Simulation summary

Within hybrid DFT (HSE06), CdAg2GeTe2Se2 [C2, no. 5] ((100)-plane biaxial strain: +1.5%) is found to have a calculated lowest direct band-gap energy E_dir of 0.695 eV, a strain energy per atom of 1.845 meV per atom and an average of the two in-plane principal stresses (tension taken as positive) of 0.659 GPa.
Within DFT (PBEsol), InPd2 [Fd-3m, no. 227] is found to have a wavenumber of the lowest-lying optical phonon at the Brillouin zone centre (negative if imaginary) of -68.71 cm^-1.